First-principles data

When the reaction H2O(g) + H* → OH* + H2(g) (exchange with a surface group; the molecule's H atom bonds to the surface group's H atom, and the rest of the molecule stays on the surface) at a surface Ga atom on otherwise clean GaN(10-10) (1.32 nm² cell) is calculated with r2SCAN+rVV10, the zero-point correction to the reaction energy (from the separated reactants to the separated products) is -0.13 eV.
When Cu substituting for Si at the (114)[1-10] symmetric tilt grain boundary in C11b MoSi2 (one solute atom per 0.81 nm²) is calculated with GGA-PBEsol (remark: not checked against measurements; the fracture surfaces are metastable), the Rice-Wang change in the work of separation per solute atom (negative if embrittling) (solute left where the cleavage finds it) is 0.64 eV.
When the aqueous cleavage of the Ge-Si bond of Ge(SiH3)(OH)F-SiH3 (a cluster model of SiGe) by HF2⁻ (3 further explicit waters, etchant at 1 mol/L, associative path) is calculated with ωB97M-V/C-PCM//B3LYP-D4 (remark: this method missed its lab check), the Gibbs energy of the reactant complex relative to the separated reactants (25 °C) is 12.6 kJ/mol, the Gibbs energy of the first intermediate relative to the separated reactants (adduct, 25 °C) is 14.9 kJ/mol, the Gibbs energy of the second transition state relative to the separated reactants (Ge-Si breaks, 25 °C) is 129.4 kJ/mol, the Gibbs energy of the second intermediate relative to the separated reactants (with the bond broken and a new group on the center, 25 °C) is 123.6 kJ/mol, the Gibbs energy of the third transition state relative to the separated reactants (2 H transfers, 25 °C) is 144.2 kJ/mol and the Gibbs energy of the product complex relative to the separated reactants (25 °C) is -33.0 kJ/mol.
We ran G0W0@r2SCAN + r2SCAN relaxation energies on As on O's site in tetragonal PbTiO3 (space group P4mm) (on the 1b site with 1 Ti neighbours at a mean 1.76 Å) (remark: an unsure finite-size correction; the host's gap is unsure; not converged with the cell's size; not checked against measurements) and found that its transition level above valence band (+7/+5) is 0.50 eV.
When the hafnium–carbon complex (HfSi–CSi) in beta-silicon nitride (net spin moment: 1 μB for charge +1, 0 μB for charge 0, metastable defect configuration for charge 0) is calculated with DD-r2SCAN (remark: such barriers missed their lab check, and real ones can be far lower), the classical capture barrier from the configuration-coordinate curves (hole capture at charge 0) is 0.14 eV and the Marcus capture barrier (hole capture at charge 0) is 0.10 eV.
We ran rev-vdW-DF2 on the band of the O-H stretch of hydrogen-bonded OH bonded to Si (one mode per cell) at the reacting site before the step Hf-O-H* + SiMe3(NMe2) → Hf-O-SiMe3* + HNMe2 (earlier: HfCl4 binds at O-H and loses Cl as HCl, then H2O replaces the grafted group's Cl with OH, releasing HCl (three times)) on α-cristobalite SiO2(101) with 4.9 single silanols per nm² (1.6 nm² cell) (remark: such values missed their lab check in r2SCAN+rVV10) and found that its harmonic wavenumber is 3198 cm-1.
We ran r2SCAN with a full core hole on an O atom (neighbours In at 2.05 Å (which has 5 O), In at 2.06 Å (5 O), In at 2.14 Å (5 O)) in amorphous In-Zn oxide (In:Zn = 5:1) (defect-free, quenched sample 2, 1 eV broadening, energy scale calibrated to ZnO's measured peak) (remark: not checked against measurements; a learned potential made the glass) and found that its peak cross-section of the O K-edge absorption (1st of 4 peaks) is 0.89 Mb, its peak cross-section of the O K-edge absorption (2nd of 4 peaks) is 0.69 Mb, its peak cross-section of the O K-edge absorption (3rd of 4 peaks) is 0.53 Mb and its peak cross-section of the O K-edge absorption (4th of 4 peaks) is 0.38 Mb.
When an O atom (bonded to 2 Ga and 2 Zn; 2.73 Å from the defect) at interstitial H (charge +1; as a hydroxyl; nearest metals Ga at 2.2 Å, Zn at 2.4 Å, Zn at 2.6 Å, Ga at 2.9 Å and In at 2.9 Å) in amorphous In-Ga-Zn oxide (In:Ga:Zn = 2:1:3) is calculated with r²SCAN (remark: such values missed their lab check; a learned potential made the glass), the quadrupole coupling C_Q of ¹⁷O is -2.95 MHz and the field-gradient asymmetry η is 0.51.
When an O atom (bonded to 3 In; to 4 In without the defect; 3.93 Å from the defect) at interstitial H (charge -1; as H on metal; nearest metals In at 1.9 Å, In at 2.0 Å, In at 2.6 Å, In at 3.2 Å and In at 3.5 Å) in amorphous In-Zn oxide (In:Zn = 1:1) is calculated with HSE06 on r2SCAN geometries (remark: such values missed their lab check; a learned potential made the glass; usually not the lowest form at this charge), the quadrupole coupling C_Q of ¹⁷O is 3.47 MHz.
When the titanium–magnesium complex (TiHf–MgHf) in HZO (space group Pc, No. 7) (polar orthorhombic phase, Hf and Zr in alternate (001) planes, charge -1, spin 1/2, about C1 symmetry, nucleus: Mg with 6 O at 2.08 to 2.34 Å, part of the defect, 2.1 Å from the atom with the most spin) is calculated with HSE (remark: this charge is never the stable one; the isotropic part lacks core polarization), the isotropic ²⁵Mg hyperfine coupling a is 2.85 MHz and the axial ²⁵Mg hyperfine coupling b (A∥ = a + 2b) is -0.25 MHz.
When SiH$_{3}$SiH$_{2}$* → SiH$_{3}$* + SiH$_{2}$* on the Ni/Si-terminated NiSi(010) surface (b < a < c) is calculated with r2SCAN+rVV10//rev-vdW-DF2 (remark: not checked against measurements; a pose with a barely broken bond is lower), the reaction energy (each species adsorbed separately) is -0.46 eV.
We ran r²SCAN on C on Al's site next to C on O's site in α-Al2O3 (space group R-3c) (in its lowest form at each charge) (remark: not checked against measurements) and found that its relaxation volume (charge -3, Fermi level at the valence band top) is 15.1 Å³, its relaxation volume (charge -3, Fermi level at the conduction band bottom) is -8.8 Å³, its slope of the formation energy with tensile biaxial strain in the (001) plane (charge -3, Fermi level at the valence band top) is -672 meV/%, its slope of the formation energy with tensile strain under uniaxial stress along [100] (charge -3, Fermi level at the valence band top, minimum over orientations) is -295 meV/% and its slope of the formation energy with tensile strain under uniaxial stress along [100] (charge -3, Fermi level at the valence band top, maximum over orientations) is -158 meV/%.
We ran r²SCAN on the Co-decorated Σ3(111)/[1$\bar{1}$0] coherent twin GB in fcc-Rh (dopant on Rh site, 3.2 dopant atoms/nm²) and found that its shortest Co-Rh distance is 2.65 Å, its Bader charge of the Co solute is 0.47 e, its expansion normal to the boundary, relative to the clean one is -0.04 Å and its magnetic moment of the Co solute is 2.19 μB.
When an interstitial Ag in PSG, P/Si = 0.125 (ground-state site in each structural model, averaged over models) is calculated with DD-PBE0 on r2SCAN geometries (remark: not checked against measurements; the glass is a bond-switching model; this method may prefer other sites), the transition level above valence band (+2/+1) is 0.96 eV.
When Sn migration by the interstitial mechanism in MoC (space group P-6m2) is calculated with optB86b-vdW on r2SCAN geometries (remark: not checked against measurements), the migration barrier (within the (001) plane) is 3.09 eV, the upper bound on the migration barrier (in all three dimensions) is 4.44 eV and the solution energy at the highest saddle (against bulk Sn) is 14.38 eV.
We ran r²SCAN on boron nitride (space group P6$_{3}$mc, No. 186) (WZ, (0001)[1$\bar{1}$00] shear loading, other σ$_{ij}$ = 0) (remark: past the first instability in r2SCAN) and found that its shortest B-N distance (among the unstrained crystal's neighbours, at the highest stress) is 1.48 Å and its longest B-N distance (among the unstrained crystal's neighbours, at the highest stress) is 1.78 Å.
We ran rev-vdW-DF2 on solid Mn(C11H21Si2)2 (C11H21Si2 has SMILES C[Si](C)(C)c1cc[c-]([Si](C)(C)C)c1) (molecular solid, P21/c, 4 f.u. per primitive cell) (remark: this method missed its lab check on differences between like compounds; this functional's sublimation energies depend on the pseudopotentials) and found that its static sublimation energy (no vibrations) is 145.9 kJ/mol, its sublimation enthalpy at 298 K (estimated as the static energy minus 2RT) is 141.0 kJ/mol, its energy to separate the crystal into unrelaxed molecules is 154.8 kJ/mol and its energy change of a free molecule on relaxing from its shape in the crystal is -8.9 kJ/mol.
We ran RPBE on r2SCAN geometries on Hf interstitial in a-Zr$_{41}$Si$_{11}$N$_{48}$ (geometry-optimized from the largest cavities, site average) (remark: not checked against measurements; a learned potential made the glass; an estimate, as the glass settled further at some sites) and found that its solution energy (against bulk Hf) is -0.58 eV.
We ran r2SCAN+rVV10//rev-vdW-DF2 on CH$_{3}$O on acac-precovered Ir(111) (1.9 acac/nm²) (1.61 nm² cell, acac: acetylacetonate) (remark: the same calculation in rev-vdW-DF2 missed its lab check on clean surfaces) and found that its formation energy (against CH4(g), H2O(g) and H2(g)) is 0.97 eV.
We ran r2SCAN+rVV10 on the band of the umbrella of SiH3 bonded to Si (one mode per cell) at the reacting site after the step SiH3Cl(g) → SiH3* + Cl* (at the two atoms of one dimer (bare Si and bare Si)) on otherwise H-covered Si(001)-2×1 (2.4 nm² cell) (remark: not checked against measurements; the product may have lower forms) and found that its infrared intensity (per cell, field normal to the surface) is 120 km/mol.
When an added Co atom in borophosphosilicate glass, 3 B + 2 P per 14 Si (q = +1 e, averaged over the simulation cells) is calculated with r2SCAN+rVV10 on r2SCAN geometries (remark: not checked against measurements; the glass is a bond-switching model), the barrier to migrate 10 Å from its lowest site is 1.70 eV.
When Ni on Y's site in cubic Y2O3 (space group Ia-3) (on the Y site with 6 O neighbours at a mean 2.28 Å, net spin 2 μB at charge -1 and 1 μB at charge -2, in a metastable form at charge -1) is calculated with r²SCAN (remark: from an extrapolated curve; such values missed their lab check), the relaxation energy (charge -2, from the geometry of charge -1) is 1.71 eV.
We ran transition-state theory on r2SCAN+rVV10 on the reaction O-H* + O-AlCl2* → (O)2AlCl* + HCl (later ligand exchange; following O-H* + AlCl3 → O-AlCl2* + HCl; the grafted Al is bonded to one O and two OH of the surface) on amorphous Ta$_{2}$O$_{5}$ with 4.7 OH/nm² (slab model with a 1.27 nm² lateral cell) (remark: this method missed its lab check on barriers; one patch of a glass that a learned potential made; the products lie above the transition state) and found that its log10 of the rate constant of crossing the barrier in s⁻¹ (100 °C) is -0.3, its log10 of the rate constant of crossing the barrier in s⁻¹ (200 °C) is 2.5, its log10 of the rate constant of crossing the barrier in s⁻¹ (300 °C) is 4.4 and its log10 of the rate constant of crossing the barrier in s⁻¹ (400 °C) is 5.7.
When aluminum-site platinum (PtAl) in Ni$_{2}$Al$_{3}$ intermetallic (space group P$\bar{3}$m1, No. 164) (most favorable crystallographically distinct site, rich conditions limited only by the pure elements or spontaneous vacancies, no other intermetallics or compounds included) is calculated with PBEsol on r2SCAN geometries (remark: not checked against measurements), the solution energy (Ni-rich, Pt from bulk Pt) is -0.54 eV and the solution energy (Al-rich, Pt from bulk Pt) is 0.49 eV.